Calculated properties

Q: What does r²SCAN give for a hydrogen–aluminum defect pair (H_i–Al_Ti) in antiferrodistortive TiSrO3 (q = 0, point group C1, approximately Cs) (remark: the perfect host has unstable modes in r2SCAN)?
A: The H–O bond length at the defect is 0.968 Å, the H···O distance from the defect H atom to the nearest acceptor it points toward is 1.927 Å, the ⟨d(Al–O)⟩ over 6 O neighbors of the defect Al is 1.917 Å and the net μ_spin is 0 μB.

Task: estimate the PBEsol at r2SCAN's lattice result for a hydrogen–aluminum defect pair (H_i–Al_Hf) in polar orthorhombic HfO2 (#29) (charge state 0, C1 symmetry).
Answer: H–O bond length at the defect 1.000 Å and H···O distance from the defect H atom to the nearest acceptor it points toward 1.765 Å